First-principles data

the initially bare rutile TiO2(110) surface at HF coverage of 3.5 nm⁻² (periodic surface cell, 1.15 nm² in area) was studied in r²SCAN+rVV10 (remark: a rebuilt layer, which a real surface needn't reach; sensitive to the slab's thickness), where its vacuum potential energy step change from the unmodified surface, relative to the deep-slab potential equals 0.04 eV.
the HF/α-MoO3(010) adsorption system (10.8 molecules nm⁻², initially clean surface) (periodic surface cell, 1.29 nm² in area) was studied in RPBE//r²SCAN+rVV10 (remark: a rebuilt layer, which a real surface needn't reach; the slab may be too thin), where its vacuum potential energy step change from the unmodified surface, relative to the deep-slab potential equals -0.57 eV.